Compound, Space group, System, Functional, Remark, Result
"C6H6/TiSi(210) adsorption system (Si-terminated surface, crystal axes chosen so that b < c < a)", -, -, rev-vdW-DF2, this method missed its lab check, E_ads (negative if bound) -0.65 eV; formation energy referenced to gas-phase CH4 and H2 5.72 eV
wurtzite-type ZnO with lithium substituted on 4.17% and aluminum on 4.17% of the cation sites, -, "stress-free, one quasi-random Zn44Li2Al2O48 cell", DFT-PBEsol, not checked against measurements, cell length a 3.218 Å; unit-cell parameter c 5.191 Å
HF on the Si-terminated (111) surface of NiSi2, -, -, RPBE//rev-vdW-DF2, the same calculation in rev-vdW-DF2 missed its lab check, E_ads (negative if bound) -0.06 eV
CH3N(CH2)CH2CH(CH3)O adsorbed on Ni-terminated δ-Ni2Si(100) (axes b < a < c), -, -, RPBE//rev-vdW-DF2, the same calculation in rev-vdW-DF2 missed its lab check, "formation energy relative to CH4(g), NH3(g), H2O(g) and H2(g) 5.95 eV"
SiH2Cl2 adsorbed on Co/Si-terminated CoSi(100) precovered with 8.5 Cl per nm², -, 1.17 nm² cell, rev-vdW-DF2, this method missed its lab check on clean surfaces; the surface itself rearranges; it may split as it lands; an adsorbed state may be short-lived; it binds differently on the clean surface, shift in adsorption energy vs. the clean surface (positive if weaker) 1.35 eV
Mo_3 on bare Si(100)-p(2×2) with tilted (buckled) dimers, -, unreacted with the surface, rev-vdW-DF2, the same calculation in r2SCAN+rVV10 missed its lab check; an atom lies within the surface; may include a change of the surface itself; rests on an intact structure that is metastable against reacting with the surface; the flat form isn't level, energy of the heaped or upright form less the flat-lying form -0.31 eV
gas-phase dissociative electron attachment e⁻ + InMe(NEt2) → InMe + NEt2⁻, -, -, B2GP-PLYP-D3(BJ)//ωB97X-D3(BJ), not checked against measurements, 0 K thermochemical threshold energy 0.41 eV
a shorted capacitor of tetragonal (P4mm) BaTiO3 (001) between Pt(001) electrodes, -, "17 cation planes thick, ending in TiO2, fcc Pt strained to fit the film, abrupt single-domain model", r²SCAN+rVV10, not checked against measurements, algebraically smaller principal strain of the electrode made commensurate with the film (compression negative) 0.8 %; higher principal epitaxial strain of the electrode on the film (tensile positive) 0.8 %
gas-phase reaction ReCp(CO)2(SMe2) → ReCp(CO)2 + Me2S, -, -, a collision-limit estimate on ωB97M(2)//PBE0-D3(BJ), not checked against measurements, "maximum possible log10 k∞ at 200 °C, k∞ in s⁻¹ -5.1; maximum possible log10 k∞ at 300 °C, k∞ in s⁻¹ -0.9; maximum possible log10 k∞ at 400 °C, k∞ in s⁻¹ 2.1"
first transition state in the aqueous cleavage of the Si-O bond of Si(OSiH3)2(SiH3)-OSiH3 (a cluster model of silicon's native oxide) by HF, -, "3 further explicit waters, etchant at 1 mol/L, associative path; at this point: Si-F forms and 2 H transfers", ωB97M-V/SMD//B3LYP-D4, -, Wiberg bond order (WBO) of the silicon–oxygen bond to the leaving group 0.70; net atomic charge of the silicon centre from intrinsic atomic orbitals 1.50 e; intrinsic atomic orbital (IAO) charge of the departing oxygen -1.00 e; Wiberg bond index (WBI) for the incipient Si–F bond 0.28
CCHCHCCHC(a) → CCHCHC(a) + CHC(a) on the Si-terminated (111) surface of TiSi2 with the C54 structure, -, -, optB88-vdW//rev-vdW-DF2, not checked against measurements; the surface itself rearranges, reaction energy at infinite separation of the adsorbed species 0.68 eV
gas-phase reaction Rh(EtCp)(CO)2 + H2 → RhH(CO)2 + EtCpH, -, -, ωB97M-V//PBE0-D3(BJ), not checked against measurements; the saddle lies below the separated products; oxidative addition wasn't searched, "one-step enthalpic barrier at 298 K, measured from the isolated reactants 156.3 kJ/mol; Δ‡G (one step, 298 K, 1 bar, from separated reactants) 190 kJ/mol; Δ‡G (one step, 500 K, 1 bar, from separated reactants) 214 kJ/mol; Δ‡G (one step, 700 K, 1 bar, from separated reactants) 240 kJ/mol"
GaN (gallium nitride), -, "interstitial Rh, in its lowest form at each charge", DD-r²SCAN, not checked against measurements, "P_min (q = +1, E_F at VBM), lowest principal value of the elastic dipole tensor P_ij (P > 0 for expansion) 15.4 eV; elastic dipole tensor, middle principal component, q = +1, E_F at VBM, positive if the defect expands the lattice 24.5 eV; largest principal elastic dipole component, q = +1, Fermi level referenced to and set at the VBM (positive sign for lattice dilation) 24.5 eV"
the reaction cyclo[CH2CH2CH2CH2CHCH]* → cyclo[CH2CH2CH2CHCHCH]* + H* on Al-terminated Al3Ti(110), -, -, r²SCAN+rVV10//rev-vdW-DF2, not checked against measurements, reaction energy at infinite separation of the adsorbed species 0.18 eV
wurtzite-type Al0.67Sc0.33N with magnesium substituted on 2.08% and titanium on 2.08% of the cation sites, -, "stress-free, one quasi-random Al30Sc16TiMgN48 cell", DFT-HSE06, the same calculation in r2SCAN+rVV10 missed its lab check, "thickness-extensional coupling factor squared, k_t² 23.2 %"
4H-silicon carbide, P63mc, "C self-interstitial, 4H polytype, charge 0, Cs symmetry", DFT-r2SCAN, the ground state's spin is unsure, C–C bond length at the defect 1.361 Å; total spin magnetic moment 2 μ_B
interstitial C at the metastable form of the coincidence interface of tetragonal MoSi2(110) with O-terminated α-quartz SiO2(0001), -, "most stable site, one solute atom per 1.59 nm², matched at 9:7 surface cells, rotated by 19°, SiO2 strained by 4.4% and 4%", DFT-r2SCAN, "an idealized interface, with no sites tried inside the SiO2; the partner has distorted; the clean interface may be only metastable; may not be fully relaxed; the host has moments that may be an artifact", shortest C–Si interatomic distance involving the solute 1.82 Å; shortest C–Mo interatomic distance involving the solute 2.35 Å; Bader charge on the C solute atom -2.57 e; volume of the Voronoi polyhedron around the C solute 13.2 Å^3
"thermal ALD of Al3Sc on Al/Sc-terminated Al3Sc(111) from Sc(Me-amd)Cp2, then Al(N(CH3)2)3, then H2", -, "doses: 10 Pa for 2 s then 100 Pa for 10 s then 100 Pa for 10 s, with 5 s purges, Me-amd: N,N'-dimethylacetamidinate", a mean-field microkinetic model on rev-vdW-DF2 (worse than guessing on published processes), "this model missed its lab check; the model has no sink for the precursor's carbon, so any that stays limits growth; saturation is unsure, as dense layers rebuild the surface; no growth of Al3Sc, with solid AlN favoured; that may be false, as this functional puts deposition too far uphill", net growth per cycle (GPC) of Al at 200 °C 0.00 atoms/nm²; net growth per cycle (GPC) of Sc at 200 °C 0.00 atoms/nm²
Hf0.5Zr0.5O2 (polar orthorhombic Pca2₁) doped with Mg on 3.12% of the cation sublattice and charge-balanced by vacancies on 1.56% of O sites, -, "(111) film at -3% biaxial strain, one quasi-random Zr16Hf15MgO63 cell", r²SCAN+rVV10, not checked against measurements, "tr(ε^S)/3 (static, relative) 22.2; clamped out-of-plane dielectric constant of the film (static) 24.0; average high-frequency dielectric constant ε_∞ 4.84; static dielectric constant along the long a axis at fixed strain 18.6; clamped static relative permittivity along b 22.3; static dielectric constant parallel to the polarization axis c at constant strain 25.6"
Ti/Mo(110) surface alloy with 0.25 ML Ti in the top layer, -, -, r²SCAN+rVV10, the added element's arrangement is assumed, work function φ 4.7 eV
"O/TiN(111) (1 ML in bulk-continuation N sites, 1/3 of the O present as OH)", -, "surface O atom (bonded to 3 Ti, and to B of the adsorbate; 0.2 Å above the adsorbate-free surface's top heavy atom) beside intact adsorbed BCl3, coverage 1.08 per nm²", r²SCAN+rVV10, an idealized termination, d(O–Ti) 2.17 Å; O–B(ads) bond length 1.47 Å
amorphous SiO2 with 4.1 Si-CH3 per nm², -, "etch step (*O)3Si(CH3) + HF(g) + HF(g) → (*O)2SiF(CH3) + *OH + HF(g) (HF breaking the Si-O back bond, with a second HF as the proton's relay), at the Si that starts bonded to O at 1.61, O at 1.64, O at 1.66 and C at 1.84 Å, whose 1.66 Å bond breaks, 1.45 nm² cell", RPBE//r²SCAN+rVV10, not checked against measurements; a better way to the gas may need less; may include the release of crowding strain; one patch of a glass that a learned potential made; one site of one small amorphous model, E_des of the gaseous product 0.09 eV
"monoclinic HfO2, space group P21/c, doped with iron (6.25% of cation sites) and containing 1.56% compensating oxygen vacancies", -, "stress-free, one quasi-random Hf30Fe2O63 cell", DFT-HSE06, not checked against measurements, calculated band gap (counting any defect levels) 3.8 eV
orthorhombic Ca2MgPd2, Immm, "r2SCAN structure, axes a < b < c", DFT-HSE06, -, ballistic conductance per unit area across the (111) plane 0.551 ×10¹⁵ S/m²